Crystal  Space group  Functional  Remark  Result
a-Co84B16 (at.%)  -  r²SCAN  a learned potential made the glass  Young's modulus of elasticity 139.248 GPa
a-Fe57W14Al8B21 (at.%)  -  r²SCAN  a learned potential made the glass; the density missed its lab check  Young's modulus of elasticity 166.997 GPa; mean coordination by solid-angle shells 12.053; mean bond length by solid-angle shells 2.515 Å
a-Ni60Hf31Ta9 (at.%)  -  r²SCAN  a learned potential made the glass; the density missed its lab check  Young's modulus of elasticity 110.368 GPa; mean coordination by solid-angle shells 12.000; mean bond length by solid-angle shells 2.727 Å
amorphous Zr70Si16Ta14  -  r²SCAN  a learned potential made the glass  Young's modulus of elasticity 89.237 GPa
a-Fe74Zr12Si14 (at.%)  -  r²SCAN  a learned potential made the glass; the density missed its lab check  Young's modulus of elasticity 134.686 GPa; mean coordination by solid-angle shells 12.435; mean bond length by solid-angle shells 2.656 Å
non-crystalline Zr31Cu27Mo26N16 (at.%)  -  r²SCAN  a learned potential made the glass; the density missed its lab check  Young's modulus of elasticity 106.941 GPa; mean coordination by solid-angle shells 11.043; mean bond length by solid-angle shells 2.79 Å
a-Fe65Ni13B22 (at.%)  -  r²SCAN  a learned potential made the glass  Young's modulus of elasticity 154.678 GPa
a-Zr57W13Si30 (at.%)  -  r²SCAN  a learned potential made the glass; the density missed its lab check  Young's modulus of elasticity 118.937 GPa; mean coordination by solid-angle shells 11.953; mean bond length by solid-angle shells 3.019 Å
a-Zr50Ni24Ir7B19 (at.%)  -  r²SCAN  a learned potential made the glass; the density missed its lab check  Young's modulus of elasticity 93.131 GPa; mean coordination by solid-angle shells 11.563; mean bond length by solid-angle shells 2.822 Å
a-Fe72B28 (at.%)  -  r²SCAN  a learned potential made the glass  Young's modulus of elasticity 178.349 GPa
Hf2CoGe2  C2/m  r²SCAN  -  Young's modulus of elasticity 203 GPa; universal anisotropy index A^U 0.36
a-Fe68Co22B10 (at.%)  -  r²SCAN  a learned potential made the glass  Young's modulus of elasticity 140.563 GPa
a-W73Ni27 (at.%)  -  r²SCAN  a learned potential made the glass  Young's modulus of elasticity 181.346 GPa
a-Fe61Nb15Si14B10 (at.%)  -  r²SCAN  a learned potential made the glass; the density missed its lab check  Young's modulus of elasticity 136.341 GPa; mean coordination by solid-angle shells 12.165; mean bond length by solid-angle shells 2.591 Å
non-crystalline B57N31H12 (density 2.640 g/cm³)  -  r2SCAN+rVV10  a learned potential made the glass  Young's modulus of elasticity 394.627 GPa; average coordination number 4.128; mean bond length 1.609 Å; energy of formation from the elements -0.481 eV per atom; pressure P 9.005 GPa
non-crystalline Zr75N25  -  r²SCAN  a learned potential made the glass  Young's modulus of elasticity 117.133 GPa
ScTaMn4  R3m  r²SCAN  -  Young's modulus of elasticity 194 GPa; Poisson's ratio (μ) 0.09; B 79.9 GPa; universal anisotropy index A^U 0.09
a-Cu70Zr18Si12 (at.%)  -  r²SCAN  a learned potential made the glass; the density missed its lab check  Young's modulus of elasticity 97.036 GPa; mean coordination by solid-angle shells 11.963; mean bond length by solid-angle shells 2.671 Å
a-Co40Fe26B34 (at.%)  -  r²SCAN  a learned potential made the glass  Young's modulus of elasticity 181.768 GPa
amorphous Ti70Zr22Cu8  -  r²SCAN  a learned potential made the glass; the density missed its lab check  Young's modulus of elasticity 70.434 GPa; mean coordination by solid-angle shells 12.077; mean bond length by solid-angle shells 2.937 Å
amorphous Ni58Zr35Si7  -  r²SCAN  a learned potential made the glass; the density missed its lab check  Young's modulus of elasticity 97.979 GPa; mean coordination by solid-angle shells 11.840; mean bond length by solid-angle shells 2.734 Å
a-Co76P24 (at.%)  -  r²SCAN  a learned potential made the glass  Young's modulus of elasticity 152.225 GPa
a-Co72B28 (at.%)  -  r²SCAN  a learned potential made the glass  Young's modulus of elasticity 179.041 GPa
a-Zr59Ta36W5 (at.%)  -  r²SCAN  a learned potential made the glass  Young's modulus of elasticity 62.384 GPa